Calculated properties

According to r2SCAN+rVV10, the reaction Cu(dmap)2 → Cu(dmap)* + dmap* (Cu(dmap)2 = bis(1-dimethylamino-2-propoxo)copper) on clean TiN(100) surface (1.78 nm² periodic slab model) (remark: not checked against measurements; a structure isn't fully relaxed) has an E(adsorbed products) − E(separated reactants) of -4.11 eV.

According to rev-vdW-DF2//r2SCAN+rVV10, the reaction Mo(CO)6 → MoC6O6* (in which its C bonds to the surface's O) on aminated monoclinic HfO2(001) surface with 3.8 NH2 and 3.8 OH groups per nm² (all in bridging sites) (1.06 nm² periodic slab model) (remark: r2SCAN+rVV10 missed its lab check on barriers; the slab has a lower form) has an activation barrier relative to the adsorbed state of 0.61 eV and a transition-state level, with the zero of energy at the separated reactants of 0.19 eV.

According to r2SCAN+rVV10, the reaction O-[C3H9Si]* + Cu(dmap)2 → O-Cu(dmap)* + [C3H9Si]dmap (Cu(dmap)2 = bis(1-dimethylamino-2-propoxo)copper) at a full inhibitor layer of (dimethylamino)trimethylsilane (bound by SiMe3(NMe2) + H* → SiC3H9* + C2H7N; 2.8 per nm²) on amorphous SiO2 with 4.1 OH per nm² (1.45 nm² cell) (remark: not checked against measurements; one patch of a glass that a learned potential made; the slab has a lower form) has an E(adsorbed products) − E(separated reactants) of 0.16 eV and a reaction energy between isolated reactants and isolated products of 0.14 eV.

According to transition-state theory on rev-vdW-DF2//r2SCAN+rVV10, the reaction HfCp2Me2 → C12H15Hf* + H* (by C-H scission; HfCp2Me2 = bis(cyclopentadienyl)dimethylhafnium) at a full inhibitor layer of butanethiol (bound by BuSH → C4H9S* + ½ H2; 5.7 per nm²) on clean (0001) surface of ruthenium (lateral cell area 1.57 nm², under 10 Pa of gas) (remark: not checked against measurements; from a constrained structure, not a true saddle; the final products' energy is unknown; the inhibitors move aside, over an unknown barrier; with estimated vibrations) has a log10(net TOF / s⁻¹) at 150 °C, without competing reactions of -63.9, a log10(net TOF / s⁻¹) at 250 °C, without competing reactions of -52.4 and a log10(net TOF / s⁻¹) at 350 °C, without competing reactions of -44.5.

At the transition-state theory on optB88-vdW//r2SCAN+rVV10 level, triisobutylaluminium adsorbed on a full inhibitor layer of aniline (bound by aniline → C6H6N* + ½ H2; 2.7 per nm²) on bare W(110) (1.48 nm² cell) (remark: not checked against measurements; with estimated vibrations) shows an Ea(molecular desorption, 250 °C) in the Arrhenius rate law of 1.63 eV, a log10(k_des/s⁻¹) for molecular desorption at 150 °C of 1.2, a log10(k_des/s⁻¹) for molecular desorption at 250 °C of 5.0 and a log10(k_des/s⁻¹) for molecular desorption at 350 °C of 7.5.